Simulation summary

- InGa3Al2As6 (space group C2), (100) surface, 12.1 Å film: HSE06 calculated Eg 1.57 eV
- HgZn4Te5 (space group I-4m2), S substituting for Te (site 1 of 3), 1 in 25: PBEsol substitution energy -0.48 eV
- Lu2ZrO5 (space group Cmcm), (001) surface, 16.1 Å film: HISS+SOC CBM depth below vacuum 0.95 eV
- BiTi₂Sc₂Sb (space group I4mm), neutral Sc-on-Bi antisite (Sc_Bi), 30-atom cell: r2SCAN+rVV10 density of states within about 0.4 eV of the Fermi energy 1.076 states/eV per atom